Formula  Space group  Case  Theory  Remark  Result
first intermediate in the aqueous cleavage of the Si-H bond of SiH2(NH2)-H (a cluster model of hydrogen-rich nitride or polysilazane) by F⁻  -  3 further explicit waters, etchant at 1 mol/L, associative path; at this point: adduct  B3LYP-D4/C-PCM  -  distance between the central Si and the leaving H 1.492 angstrom; new-bond length d(Si–F) 1.969 angstrom; angle between the newly bound group and the leaving group at the reaction center 84 degrees
amorphous In-Ga mixed oxide with a molar In-to-Ga ratio of 1:5  -  O atom (bonded to 4 Ga at 1.95 to 2.11 Å), undefected host, quenched structure no. 5  LAK on r²SCAN geometries  such values missed their lab check; a learned potential made the glass  ¹⁷O quadrupole coupling constant (C_Q) 2.77 MHz
bare monoclinic HfO2(-111)  -  C atom (bonded to 2 H, C and S) of intact adsorbed BuSH, coverage 0.76 per nm²  r²SCAN on r²SCAN+rVV10 geometries  -  ground-state Bader charge of C -0.07 e; Bader atomic charge q(C) in the core-hole final state, hole charge counted -1.06 e; Bader electrons gained by the adsorbate upon core-hole creation (overestimates the charge transfer) 0.17
cubic boron arsenide  F-43m  interstitial Ti (Ti(i)) diffusion, path: the lowest for long-range travel, charge 0  HSE06  not checked against measurements  lowest principal value of the elastic dipole difference, saddle point minus orientation-averaged ground state (positive = expansive) -6.4 eV; middle eigenvalue of ΔP = P_saddle − ⟨P_ground state⟩, with ⟨ ⟩ the average over orientations (positive for lattice expansion) 0.6 eV; maximum eigenvalue of the elastic dipole difference P_saddle − ⟨Pgs⟩, with ⟨ ⟩ the average over orientations (positive = expansive) 25.4 eV
amorphous InGaZnO_x (In/Ga/Zn molar ratio 1/2/1)  -  O atom (bonded to 1 In, 1 Ga and 2 Zn; 2.87 Å from the defect) at interstitial H (charge -1; as a hydroxyl; nearest metals In at 2.5 Å, Zn at 2.6 Å, In at 2.7 Å, In at 2.7 Å and Zn at 2.8 Å)  r2SCAN  such values missed their lab check; a learned potential made the glass; it may ionize in a larger cell; metals trap two of the electrons, and in HSE06 such forms are almost never as stable as charge +1; includes a lasting rearrangement of the glass  ¹⁷O quadrupole coupling constant (C_Q) 3.66 MHz; electric-field-gradient (EFG) asymmetry η 0.27
alpha-cristobalite SiO2 (101) surface, single silanol coverage 4.9 /nm²  -  reaction O-H* + Mn(MeCp)(CO)3 → O-Mn(CO)3* + MeCpH (first ligand exchange), periodic surface cell, 1.63 nm²  ωB97M-V//r²SCAN+rVV10  not checked against measurements  ΔE_ads before reaction (negative if bound) -0.78 eV; reaction energy ΔE, separated reactants → separated products 1.66 eV; product-complex energy relative to the separated reactants (products adsorbed, not yet desorbed) 0.91 eV; energy of desorption of the gaseous product 0.75 eV
LiIr3  Imm2  -  HSE06  not checked against measurements  ballistic conductance per unit area across the (001) plane 0.808 ×10¹⁵ S/m²; ballistic conductance per unit area across the (100) plane 1.16 ×10¹⁵ S/m²; ballistic conductance per unit area across the (010) plane 0.674 ×10¹⁵ S/m²; ballistic conductance per unit area across the (110) plane 1.14 ×10¹⁵ S/m²; ballistic conductance per unit area across the (101) plane 1.08 ×10¹⁵ S/m²; ballistic conductance per unit area across the (011) plane 0.813 ×10¹⁵ S/m²
transfer of one hydrogen atom from CH3OH* to the surface, leaving CH2OH*, on Mo(110) initially covered with 2.3 EtCp groups/nm²  -  cell cross-section 1.75 nm^2  RPBE//rev-vdW-DF2  -  reverse reaction barrier with respect to separately adsorbed products 0.85 eV
near-interfacial V_O in an amorphous Y2O3/SiO2 bilayer, both layers amorphous  -  1.3 Å into the amorphous Y2O3 from interface 1, total charge 0, reaction: among the atoms of the O vacancy + H2, a step that breaks Y-O, Y-H, Y-O and Y-H and forms Y-H, Y-O, Y-H and Y-H  RPBE  one path at one site in one model; an end point may not be fully relaxed; the path dips below its end; not checked against measurements  reaction energy, ΔE -0.09 eV
W  Pm-3n  He migration by the interstitial mechanism  PBEsol + harmonic transition-state theory on rescaled r²SCAN geometries and vibrations  not checked against measurements; rough, as the barrier is comparable to kT; most of the impurity would be trapped at vacancies, so a measured diffusivity would be lower  log10 diffusivity (m²/s, T = 100 °C) -8.4; log10 diffusivity (m²/s, T = 400 °C) -7.8; log10 diffusivity (m²/s, T = 800 °C) -7.5; diffusion activation energy Q (from the slope of the Arrhenius plot at 400 °C) 0.09 eV; log₁₀ of the diffusivity prefactor in m²/s at 400 °C -7.1
isolated F atom on unsupported graphene with a DV defect  -  where the atom lands  r²SCAN+rVV10  -  vertical distance from the central plane of the sheet 1.64 angstrom; Bader charge on F -0.62 e; atomic magnetic moment of F, integrated over the PAW sphere 0.00 μB; nearest-neighbour F(guest)–C(sheet) separation 1.43 angstrom; maximal single-atom displacement in the host sheet 0.39 angstrom
(111) surface of copper, initially bare, with 4.6 hydrogen atoms added per square nanometer  -  recoil ejection of CuH from the surface, CuH incl. shared ligands, outward surface-normal kick, 9 Cu-Cu, 1 Cu-H, 2 H-Cu surface bonds, Cu 0.91 Å below the top atom, 0.66 nm² cell, 0 K  r²SCAN molecular dynamics  this method missed its lab check on differences between elements' cohesive energies; it passes close to another atom  recoil energy threshold 5.10 eV
wurtzite GaN  P63mc  Mn on Ga's site next to O on N's site, in its lowest form at each charge  r2SCAN  not checked against measurements  relaxation volume (charge state +1, electron reservoir at the VBM) 2.0 Å3; Ω_rel for q = +1 with EF at the conduction-band minimum 7.7 Å3; change in formation energy per unit tensile biaxial strain in the (001) plane for charge state +1 with the Fermi level at the valence band maximum -131 meV/%; rate of change of the formation energy with uniaxial-stress tensile strain along [100], q = +1, Fermi energy at the valence band edge, lowest value over orientations -57 meV/%; maximum strain derivative of the defect formation energy over orientations, uniaxial tension along [100], charge state +1, Fermi level at the VBM -38 meV/%
diamond (carbon)  -  substitutional B impurity paired with a C self-interstitial, charge 0, spin 1/2, about Cs symmetry, nucleus: C with 4 C at 1.49 to 1.56 Å, 2.13 Å from the atom with the most spin, mean of 2 alike  DD-PBE0 on HSE06 geometries  -  A_iso(¹³C) 46.7 MHz; b(¹³C) (where A∥ = a + 2b) 4.23 MHz; spin density integrated over the atom's Voronoi cell 0.036 electrons
monoclinic zirconium oxide  P21/c  Ni-for-Zr substitution, charge +2, spin 1, about C1 symmetry, nucleus: O with 3 Zr at 2.06 to 2.14 Å, 4.73 Å from the atom with the most spin  HSE06  a lower, rearranged state exists  isotropic ¹⁷O hyperfine constant A_iso -4.72 MHz; electron–nuclear dipolar coupling constant T for ¹⁷O (A∥ = A_iso + 2T) -5.64 MHz; ¹⁷O CQ -0.55 MHz; EFG asymmetry (Vxx − Vyy)/Vzz 0.83; spin density integrated over the atom's Voronoi cell 0.064 electrons; s-orbital spin population in the atom's PAW sphere 0.002 electrons
amorphous Ga-Zn mixed oxide with a molar Ga-to-Zn ratio of 1:1  -  Ga atom (bonded to 4 O at 1.83 to 1.85 Å), undefected host, quenched structure no. 5  LAK on r²SCAN geometries  such values missed their lab check; a learned potential made the glass  NQCC C_Q for Ga-71 -11.1 MHz
Au (gold)  Fm-3m  Sc_Au at the (111) CTB  RPBE on rescaled r²SCAN geometries (VASP)  not checked against measurements  E_seg at the site nearest the fault plane, negative for binding 0.020 eV; segregation energy at the lowest-energy site near the fault (negative = bound) -0.008 eV
NbC  Fm-3m  Zn on Nb's site  optB86b-vdW on r²SCAN geometries  not checked against measurements  solution energy of Zn relative to bulk Zn and bulk Nb 4.00 eV
gas-phase ligand exchange between PtCl2(CO)2 and SiF4 to form PtClF(CO)2 and SiClF3  -  -  transition-state theory with Eckart tunneling on ωB97M-V//ωB97X-D3(BJ)  not checked against measurements  log10 of the ratio of reaction rate to collision rate at 100 °C in the high-pressure limit -23.2; log10 of the ratio of reaction rate to collision rate at 200 °C in the high-pressure limit -19.5; log10 of the ratio of reaction rate to collision rate at 300 °C in the high-pressure limit -17.0; log10 of the ratio of reaction rate to collision rate at 400 °C in the high-pressure limit -15.2
Zr placed in a single Ti vacancy 1.3 Å below the γ-TiAl(110) surface with Al termination  -  4-atom cell indexing  rev-vdW-DF2  -  height h of Zr above the top atoms of the bare surface -1.19 angstrom; off-site displacement of Zr 0.12 angstrom; nearest Zr–Ti separation 2.85 angstrom; nearest Zr–Al separation 2.86 angstrom; Bader charge on Zr 0.54 e; maximum atomic displacement d_max in the host 0.13 angstrom
β-gallia  C2/m  vanadium-for-Ga substitution, charge +1, spin 1/2, on the Ga site with 6 O at a mean 2.00 Å, about Cs symmetry, nucleus: Ga with 4 O at 1.82 to 1.89 Å, 3.34 Å from the atom with the most spin, mean of 2 alike  HSE06  the isotropic part lacks core polarization  smallest-magnitude principal value of the ⁶⁹Ga hyperfine tensor 4.87 MHz; intermediate-magnitude principal value of the ⁶⁹Ga hyperfine tensor 5.15 MHz; principal value of A(⁶⁹Ga) with the greatest magnitude 6.20 MHz
splitting of Y(OH)F(H2O)-OY(OH)2(H2O) (Y2O3 model cluster) at the Y–O bond by H2O2 (its O–O bond remaining unbroken) under aqueous conditions  -  with 3 extra explicit water molecules and 1 M etchant, route where the new group first attaches to the metal  LC-ωPBE-D3(BJ)/SMD//B3LYP-D4  this method missed its lab check; includes the metal's uptake of water; the metal may hold too few waters; forms with a further bridge, which can be much lower, were left out  ΔG(separated reactants → reactant complex) at 25 °C -79.2 kJ/mol; G_rel of the Y–O bond-forming, H-transfer transition state TS1 (25 °C, zero at separated reactants) -60.7 kJ/mol; Gibbs free energy of the intermediate (bond intact, new non-water ligand on the metal) relative to the separated reactants at 25 °C -90.7 kJ/mol; Gibbs energy at 25 °C of the second transition state, where the yttrium–oxygen bond breaks, referenced to infinitely separated reactants -52.6 kJ/mol; Gibbs free energy of the product complex relative to the separated reactants at 25 °C -66.9 kJ/mol
GaPtZr  P-62m  -  r2SCAN  not checked against measurements; the lattice has imaginary phonons at 295 K in one or more functionals  PDOS_Ga-s(EF)/ΣPDOS(EF) 2 %; Ga p-state weight in the summed PDOS at EF 17 %
NbSi2 (niobium disilicide)  P6222  C40-type structure, fully relaxed shear deformation in the (0001)[-12-10] system  r2SCAN  not checked against measurements  shear strain (engineering) at peak stress 21 %